Compound  Space group  Case  Functional  Remark  Result  lab value
FrRb2Ag3Sb2  No. 166  -  GGA-PBEsol  doubtful  relative permittivity εr (electronic contribution, averaged over directions) 8.381; polarization-averaged long-wavelength refractive index 2.895  -
Mo2ZnN  P63/mmc  -  MS0  -  cell volume per atom 12.5 Å^3/atom  -
NbFe2  No. 227  -  r2SCAN+rVV10  -  net magnetization 1.32 μ_B/atom  -
trilead tetraoxide (Pb3O4)  No. 55  +1% strain applied along the [100] axis  SOGGA11  -  harmonic mean of the directional hole effective masses 0.840 m_e  -
Mn2Ge  No. 194  under biaxial strain of +2.25% in the (0001) plane, other dimensions fixed  GGA-PBEsol  -  net magnetization 1.47 μ_B/atom  -
Ba2IrCuAl4  No. 38  biaxially strained by -2.4% in the (100) plane  GGA-PBEsol  -  electronic DOS in a window of about ±0.2 eV centered on the Fermi energy 0.529 states/eV per atom; strain energy per atom 8.287 meV per atom; half-trace of the in-plane stress tensor (compression negative) -2.475 GPa  -
PdSn3P4  No. 7  -  SevenNet-l3i5 (machine-learned potential)  -  bulk modulus B 47 GPa  -
Fe4NiGa2  R-3m  +1.5% biaxial strain in the (0001) plane  MS-B86bl  -  net magnetization 1.33 μ_B/atom  -
Ru2Ge3  No. 167  biaxially strained by +1% in the (10-10) plane  M11  -  computed band-gap energy 5.18 eV  unstrained Ru2Ge3 (high-temperature, P-4c2): band gap 0.34 eV (thermal gap)
Ag2MgSiS4  No. 31  -  r²SCAN  -  volumetric mass density 3.814 g cm⁻³; nearest-neighbor distance averaged over all atoms 2.266 Å; a-axis lattice constant 7.546 Å; b lattice parameter 7.010 Å; unit-cell edge length c 6.524 Å; avg. NN distance at the Mg site (4 neighbors) 2.465 Å  -
Ca2UP2O10  C2/m  -  ωB97X  -  computed band-gap energy 9.66 eV  -
Ti2GaAl3  No. 166  at the lattice parameters of Hf2GaAl3  GGA-PBEsol  -  modulus of rigidity (Hill average) 74.63 GPa; VRH Young's modulus 172.9 GPa; second-order elastic constant C11 184.9 GPa; second-order elastic constant C12 33.03 GPa; second-order elastic constant C13 35.36 GPa; second-order elastic constant C33 181.3 GPa  -
Sr4GaSi3  No. 25  -0.5% strain applied along the [001] axis  r²SCAN  -  electronic DOS in a window of about ±0.2 eV centered on the Fermi energy 0.264 states/eV per atom; strain energy per atom 0.173 meV per atom; applied uniaxial stress (σ > 0 for tension) -0.341 GPa  -
Sc3Al  No. 221  -  vdW-DF2  -  second-order elastic constant C44 46.30 GPa; polycrystalline Poisson's ratio ν (Hill average) 0.243; polycrystalline P-wave velocity 6.123 km/s; polycrystalline transverse sound velocity 3.569 km/s; ΘD (elastic) 420.3 K  -
Y3ScIn4O12  No. 6  -  GGA-PBEsol  -  lowest zone-centre optic mode frequency (negative when imaginary) -103.7 1/cm; relative permittivity εr (electronic contribution, averaged over directions) 4.734; polarization-averaged long-wavelength refractive index 2.176  -
MoCr7  No. 139  external pressure of 6 GPa  GGA-PBEsol  -  second-order elastic constant C33 547.4 GPa; second-order elastic constant C44 109.1 GPa; polycrystalline Poisson's ratio ν (Hill average) 0.307; polycrystalline P-wave velocity 7.609 km/s; polycrystalline transverse sound velocity 4.015 km/s; ΘD (elastic) 592.4 K  -
BaBi2Sc2O7  No. 155  -  MACE-MPA-0 (machine-learned potential)  without LO-TO splitting  ω_max(Γ) 761 1/cm  -
Cd2La3YO8  Amm2  -  HSE  -  optical absorption threshold at 10 per micron 4.944 eV; R at 589 nm 13.96 %; refractive index at a wavelength of 589 nm 2.193; extinction coefficient at 589 nm 0.000; refractive index at a wavelength of 193 nm 2.775; extinction coefficient at 193 nm 1.053  -
Cu4Si  No. 87  +0.5% strain applied along the [110] axis  HSE  -  computed band-gap energy 0.00 eV  -
Al2AgAuO4  No. 187  -  GGA-PBEsol  -  bulk modulus B 182 GPa  -
InAlCl6  C2  +1% uniaxial strain along [100]  HSE06+D3  -  a-axis lattice constant 6.288 Å; b lattice parameter 10.73 Å; unit-cell edge length c 6.397 Å; volumetric mass density 2.885 g cm⁻³; nearest-neighbor distance averaged over all atoms 2.354 Å; shortest Al nearest-neighbour distance 2.328 Å  -
In2TaNbO8  No. 3  under biaxial strain of +2.4% in the (010) plane, other dimensions fixed  GGA-PBEsol  -  computed band-gap energy 3.08 eV  -
MgSe2  No. 164  -  HSE03  -  computed band-gap energy 0.00 eV  -
VRuPd2  No. 123  at the lattice parameters of VRuCo2  vdW-DF-cx  -  computed band-gap energy 0.00 eV  -